First-principles data

monoclinic Pt2Ni6GeSi7 (Pm, #6), external pressure of 10 GPa; DFT (PBEsol); calculated band gap 0.00 eV